monoclinic La2Ba2TeS3 [Cm]
functional: PBEsol
longitudinal sound speed in the polycrystalline material: 4.276 km/s
aggregate shear-wave velocity VS: 2.394 km/s
elastic-constant Debye temperature TD: 256.6 K

cubic Lu3MgO [Pm-3m]
functional: MACE-MPA-0 (machine-learned potential)
minimum optical phonon frequency ω_min at the Γ point (imaginary modes negative): 80.86 cm^-1

trigonal H2AsPZrO6 [P3]
functional: SevenNet-0+D3(BJ) (machine-learned potential)
Hill shear modulus: 25.15 GPa
modulus of elasticity (Hill average): 57.01 GPa
ω_max(Γ) of the simulation cell: 2498 cm^-1
ΔE_mix vs. P-3 H2P2ZrO6 and P-3 H2As2ZrO6: 2.334 meV/atom
Hill-averaged Poisson ratio: 0.133

WCu5 [P-62m]
functional: r2SCAN+SOC
electronic density of states near the Fermi level (within about 0.2 eV): 0.375 states/eV per atom